{"compound": "LaCuGe", "space_group": "P63/mmc", "method": "TM", "DOS within ~0.2 eV of EF [states/eV per atom]": 0.454}
{"compound": "RhCo3P", "space_group": "Pm-3m", "method": "PBEsol", "DOS within ~0.2 eV of EF [states/eV per atom]": 1.714, "spin polarisation near the Fermi level [%]": -64.85, "C11 [GPa]": 382.0, "C12 [GPa]": 54.20, "C44 [GPa]": -13.81, "maximum spin magnetic moment on a single atom [μ_B]": 1.327}
{"compound": "MnRh2Al", "space_group": "P4/mmm", "method": "LDA", "DOS within ~0.2 eV of EF [states/eV per atom]": 0.441, "average Fermi velocity [10⁵ m/s]": 2.977, "spin polarisation near the Fermi level [%]": 75.23, "maximum spin magnetic moment on a single atom [μ_B]": 3.333}
{"compound": "Mg7Zn", "space_group": "P-6m2", "system": "+0.5% uniaxial strain along [1-100]", "method": "PBEsol", "remark": "doubtful", "DOS within ~0.2 eV of EF [states/eV per atom]": 0.329}
{"compound": "TaF3Cl", "space_group": "Pm-3m", "method": "LDA", "DOS within ~0.2 eV of EF [states/eV per atom]": 0.326, "polycrystalline shear modulus in the Voigt-Reuss-Hill approximation [GPa]": 51.60, "aggregate Young's modulus Y (VRH) [GPa]": 140.9, "C11 [GPa]": 450.1, "C12 [GPa]": 36.67, "C44 [GPa]": 9.26}
{"compound": "Ta2SnS4Se2", "space_group": "P3m1", "system": "biaxially strained by +2.4% in the (0001) plane", "method": "LDA (VWN)", "DOS within ~0.2 eV of EF [states/eV per atom]": 0.736}
{"compound": "Nb2Mo5Co", "space_group": "Pmmm", "method": "HSE06", "DOS within ~0.2 eV of EF [states/eV per atom]": 0.397, "spin polarisation near the Fermi level [%]": 4.04, "maximum spin magnetic moment on a single atom [μ_B]": 1.949}
{"compound": "NiAuCo3In", "space_group": "P-6m2", "method": "TM", "DOS within ~0.2 eV of EF [states/eV per atom]": 0.935, "spin polarisation near the Fermi level [%]": -58.54, "maximum spin magnetic moment on a single atom [μ_B]": 1.814}
{"compound": "BaIr2Tl5", "space_group": "Immm", "system": "P = 4.5 GPa", "method": "PBEsol", "DOS within ~0.2 eV of EF [states/eV per atom]": 0.432}
{"compound": "Ru2RhNi2Ga5", "space_group": "R-3m", "system": "-0.5% axial strain in the [0001] direction", "method": "r2SCAN", "DOS within ~0.2 eV of EF [states/eV per atom]": 0.383, "elastic strain energy [meV atom⁻¹]": 0.250, "uniaxial stress (tension positive) [GPa]": -1.199}
{"compound": "V2ReS4Se2", "space_group": "P3m1", "system": "in the Ta2ReS4Se2 lattice", "method": "rVV10", "DOS within ~0.2 eV of EF [states/eV per atom]": 0.688, "spin polarisation near the Fermi level [%]": -29.68, "maximum spin magnetic moment on a single atom [μ_B]": 0.803}
{"compound": "Sr3Zn", "space_group": "P4/mmm", "system": "(001) biaxial strain, ε∥ = +3%, ε⊥ = 0", "method": "LDA", "DOS within ~0.2 eV of EF [states/eV per atom]": 0.731, "average Fermi velocity [10⁵ m/s]": 4.126, "elastic strain energy [meV atom⁻¹]": 12.29, "average in-plane stress (tensile positive) [GPa]": 1.822}
{"compound": "Ba2Ag4Sn3As", "space_group": "P-4m2", "method": "LAK", "DOS within ~0.2 eV of EF [states/eV per atom]": 0.408}
{"compound": "famatinite Cu3SbS4", "space_group": "I-42m", "system": "-0.5% uniaxial strain along [001]", "method": "PBEsol", "DOS within ~0.2 eV of EF [states/eV per atom]": 0.251, "elastic strain energy [meV atom⁻¹]": 0.080, "uniaxial stress (tension positive) [GPa]": -0.231}
{"compound": "Nb4V2Mo3", "space_group": "P-3m1", "system": "biaxially strained by -2% in the (0001) plane", "method": "PBEsol", "DOS within ~0.2 eV of EF [states/eV per atom]": 0.986, "average in-plane stress (tensile positive) [GPa]": -3.694}
{"compound": "CoCu", "space_group": "Pm-3m", "system": "at 10 GPa", "method": "LDA", "DOS within ~0.2 eV of EF [states/eV per atom]": 0.827, "average Fermi velocity [10⁵ m/s]": 3.353, "spin polarisation near the Fermi level [%]": -72.28, "maximum spin magnetic moment on a single atom [μ_B]": 1.356}
{"compound": "C15 CaNi2", "method": "optPBE-vdW", "DOS within ~0.2 eV of EF [states/eV per atom]": 0.899, "polycrystalline shear modulus in the Voigt-Reuss-Hill approximation [GPa]": 41.30, "aggregate Young's modulus Y (VRH) [GPa]": 107.6, "C11 [GPa]": 135.7, "C12 [GPa]": 68.55, "C44 [GPa]": 47.43}
{"compound": "Ca2Mg5Si3", "space_group": "P4mm", "system": "in the Sr2Mg5Si3 lattice", "method": "PBEsol", "DOS within ~0.2 eV of EF [states/eV per atom]": 0.289}
{"compound": "Cd2WNbN4", "space_group": "P-6m2", "system": "at 2.5 GPa", "method": "r2SCAN", "DOS within ~0.2 eV of EF [states/eV per atom]": 0.353}
{"compound": "Ti4TaC5", "space_group": "I4/m", "system": "P = 15 GPa", "method": "HSEsol+SOC", "DOS within ~0.2 eV of EF [states/eV per atom]": 0.152}
{"compound": "SrAu4Sb4", "space_group": "I4/m", "method": "SOGGA", "DOS within ~0.2 eV of EF [states/eV per atom]": 0.295}
{"compound": "Nb4CrMoB4", "space_group": "P4/m", "system": "in the Nb4CrCuB4 lattice", "method": "HSE06", "DOS within ~0.2 eV of EF [states/eV per atom]": 0.259, "polycrystalline shear modulus in the Voigt-Reuss-Hill approximation [GPa]": 220.3, "aggregate Young's modulus Y (VRH) [GPa]": 537.6, "C11 [GPa]": 644.0, "C12 [GPa]": 156.1, "C13 [GPa]": 180.6}
{"compound": "Ti6TlInN2", "space_group": "P4/mmm", "method": "r2SCAN", "remark": "doubtful: the average over energy may be far from the value at the Fermi level itself, and can even change the other way", "DOS within ~0.2 eV of EF [states/eV per atom]": 0.987}
{"compound": "VAu", "space_group": "P4/mmm", "method": "SCAN", "DOS within ~0.2 eV of EF [states/eV per atom]": 1.198, "average Fermi velocity [10⁵ m/s]": 3.474}